ZrNb₃C₃ (space group No. 160)
functional: PET-OMat-S (machine-learned potential)
remark: without LO-TO splitting
ω_max(Γ): 634 cm-1

Cs₂LaBiSe₄ (space group No. 10)
functional: PET-OMat-S (machine-learned potential)
remark: without LO-TO splitting
ω_max(Γ): 155 cm-1

CaLaNiCu (space group No. 38), -4.5% uniaxial strain along [001]
functional: DFT-PBEsol
remark: without LO-TO splitting
ω_max(Γ): 189 cm-1

Sr₃CuAg₂As₃ (space group No. 155), at 6 GPa
functional: DFT-r2SCAN
remark: without LO-TO splitting
ω_max(Γ): 250 cm-1

BiGaSb₂S₆ (space group No. 160)
functional: HSE06+D3(BJ)
remark: without LO-TO splitting
ω_max(Γ): 315 cm-1

TlGaPBi (space group No. 9)
functional: MACE-MPA-0 (machine-learned potential)
remark: without LO-TO splitting
ω_max(Γ): 305 cm-1

BeAl₂Te₃Se (space group No. 1), +1.5% uniaxial strain along [100]
functional: DFT-PBEsol
remark: without LO-TO splitting
ω_max(Γ): 468 cm-1

TiVPd2Si4 (space group P4/mmm)
functional: DFT-PBEsol
remark: without LO-TO splitting
ω_max(Γ): 352 cm-1

ordered Al₀.₅Ga₁.₅S₃ (space group No. 1)
functional: B3LYP
remark: without LO-TO splitting
ω_max(Γ): 484 cm-1

LuTaSe₄ (space group No. 13)
functional: DFT-r2SCAN
remark: without LO-TO splitting
ω_max(Γ): 267 cm-1

KGaSnSeS₃ (space group No. 1)
functional: DFT-r2SCAN
remark: without LO-TO splitting
ω_max(Γ): 365 cm-1

ordered SrSe₀.₈Te₀.₂ (space group No. 87)
functional: DFT-r2SCAN
remark: without LO-TO splitting
ω_max(Γ): 168 cm-1

AlNbO₄ (space group No. 119)
functional: PET-OMat-S (machine-learned potential)
remark: without LO-TO splitting
ω_max(Γ): 683 cm-1

MgPt2Si (space group I4/mmm)
functional: DFT-HSE06
remark: without LO-TO splitting
ω_max(Γ): 334 cm-1

TiTa₂Nb₃ (space group No. 123)
functional: DFT-r2SCAN
remark: without LO-TO splitting
ω_max(Γ): 209 cm-1

RbBaAgVSe₄ (space group No. 82)
functional: DFT-r2SCAN
remark: without LO-TO splitting
ω_max(Γ): 321 cm-1